First-principles data

Compound & Space group & Case & Functional & Remark & Result \\
\hline
L21-TiNi$_{2}$Al & - & neutral vacancy on the Ni sublattice, simulation box of 32 atoms & PBE & - & density of states within about 0.4 eV of the Fermi level 0.801 states/eV per atom \\
Si2GeC & P3m1 & - & PBEsol & - & density of states within about 0.4 eV of the Fermi level 0.219 states/eV per atom \\
rhombohedral Hf$_{5}$CN$_{4}$ & R-3m, No. 166 & neutral vacancy on the Hf sublattice (site 2 of 3), simulation box of 30 atoms & PBEsol & - & density of states within about 0.4 eV of the Fermi level 0.238 states/eV per atom \\
trigonal SrAl$_{2}$Si$_{2}$ & P-3m1, No. 164 & - & r²SCAN & - & density of states within about 0.4 eV of the Fermi level 0.104 states/eV per atom \\
cubic CaScPt$_{4}$ & F-43m, No. 216 & Sr on the Ca site, sublattice concentration 1/4 & PBEsol & - & density of states within about 0.4 eV of the Fermi level 0.675 states/eV per atom \\
orthorhombic Si$_{4}$CGe$_{3}$ & Amm2, No. 38 & - & LDA & - & density of states within about 0.4 eV of the Fermi level 0.145 states/eV per atom \\
monoclinic BaN$_{2}$ & C2/c, No. 15 & - & r²SCAN & - & density of states within about 0.4 eV of the Fermi level 0.508 states/eV per atom \\
monoclinic GeCSi$_{6}$ & Pm, No. 6 & - & PBE & - & density of states within about 0.4 eV of the Fermi level 0.098 states/eV per atom; energy of mixing from GeSi3 and CSi3 in the P2/m structure 17.90 meV/atom \\
tetragonal Si$_{5}$C & I-4m2, No. 119 & neutral Cu at an interstitial site, simulation box of 30 atoms & RPBE & - & density of states within about 0.4 eV of the Fermi level 0.154 states/eV per atom \\
Ta3NbC4 & Cmmm & neutral Ta vacancy (site 1 of 2), 32-atom cell & PBE & - & density of states within about 0.4 eV of the Fermi level 0.318 states/eV per atom \\
fluorite-type NiSi$_{2}$ & - & - & RPBE & - & density of states within about 0.4 eV of the Fermi level 0.296 states/eV per atom \\
PdPtGe & P1 & neutral Pt vacancy (site 2 of 3), 27-atom cell & r²SCAN & - & density of states within about 0.4 eV of the Fermi level 0.236 states/eV per atom \\
GeTeSe & - & two-dimensional (2D) nanosheet & PBE & - & density of states within about 0.4 eV of the Fermi level 0.480 states/eV per atom \\
hexagonal Ti$_{2}$Ga & P6$_{3}$/mmc, No. 194 & - & LDA & - & density of states within about 0.4 eV of the Fermi level 1.029 states/eV per atom \\
orthorhombic Al$_{2}$NP & C222, No. 21 & +0.8% biaxial strain in the (110) plane, indexed on the ordered cell & PBE & doubtful & density of states within about 0.4 eV of the Fermi level 0.076 states/eV per atom \\
tetragonal AgCuIn$_{4}$ & I422, No. 97 & - & r²SCAN & - & density of states within about 0.4 eV of the Fermi level 0.361 states/eV per atom \\
monoclinic PtPd$_{2}$NiSi$_{4}$ & Pm, No. 6 & - & r²SCAN & - & density of states within about 0.4 eV of the Fermi level 0.262 states/eV per atom \\
PdHf2 & Fm-3m & - & PBE & - & density of states within about 0.4 eV of the Fermi level 1.344 states/eV per atom \\
trigonal ordered Ge$_{1.5}$Si$_{1.5}$C & P3m1, No. 156 & neutral antisite Si on the Ge sublattice (next to 1 Ge and 3 Si), simulation box of 32 atoms & GFN1-xTB (tight binding) & - & density of states within about 0.4 eV of the Fermi level 0.194 states/eV per atom \\
monoclinic Pd$_{8}$Sn$_{3}$PbGe$_{4}$ & Cm, No. 8 & - & PBE & - & density of states within about 0.4 eV of the Fermi level 0.321 states/eV per atom; energy of mixing from Pd2SnGe and Pd2PbGe in the Pmn21 structure 3.048 meV/atom \\
IrCoCuAl3 & P4mm & Cd substituting for Al (next to 4 Cu and 4 Ir), 1 in 12 & r²SCAN & - & density of states within about 0.4 eV of the Fermi level 0.236 states/eV per atom; spin polarisation near the Fermi level 3.07 %; net spin moment of the cell 2.065 μB; largest spin moment on one atom 0.729 μB \\
Hf4CN3 & Cmmm & neutral Hf vacancy (next to 2 C and 4 N), 32-atom cell & PBEsol & - & density of states within about 0.4 eV of the Fermi level 0.208 states/eV per atom \\
CaN2 & I4/mmm & neutral N vacancy, 24-atom cell & r2SCAN+D3(BJ) & - & density of states within about 0.4 eV of the Fermi level 0.459 states/eV per atom \\
rhombohedral TaNbCN & R3m, No. 160 & O on the N site, doped with 25% oxygen & LDA & - & density of states within about 0.4 eV of the Fermi level 0.324 states/eV per atom \\
monoclinic ordered Hf$_{0.25}$Ti$_{0.75}$Si & Pm, No. 6 & Ge on the Si site (site 4 of 4), doped with 25% germanium & r²SCAN & - & density of states within about 0.4 eV of the Fermi level 0.364 states/eV per atom \\
Zr2Si & I4/mcm & Ga substituting for Si, 1 in 8 & PBE & - & density of states within about 0.4 eV of the Fermi level 0.613 states/eV per atom \\
trigonal TaNbSSe$_{3}$ & P3m1, No. 156 & Cl on the Se site (site 2 of 6), sublattice concentration 1/18 & vdW-DF-C09 & doubtful & density of states within about 0.4 eV of the Fermi level 0.658 states/eV per atom \\
FeIn2S4 & I41/amd & - & r²SCAN & - & density of states within about 0.4 eV of the Fermi level 0.311 states/eV per atom; spin polarisation near the Fermi level -99.91 %; largest spin moment on one atom 3.254 μB \\
hP12-WB$_{2}$ & - & neutral vacancy on the B sublattice (site 3 of 3), simulation box of 48 atoms & LDA & - & density of states within about 0.4 eV of the Fermi level 0.283 states/eV per atom \\
TaSi3C4 & Cm & neutral Si vacancy (site 1 of 3), 24-atom cell & PBEsol & - & density of states within about 0.4 eV of the Fermi level 0.306 states/eV per atom \\
orthorhombic W$_{2}$MoReS$_{8}$ & Pmm2, No. 25 & neutral Mo self-interstitial, simulation box of 24 atoms & optB88-vdW & - & density of states within about 0.4 eV of the Fermi level 0.315 states/eV per atom \\
rhombohedral LaMnCoGe & R3m, No. 160 & - & PW91 & - & density of states within about 0.4 eV of the Fermi level 0.806 states/eV per atom; spin polarisation near the Fermi level -8.75 %; largest spin moment on one atom 2.143 μB \\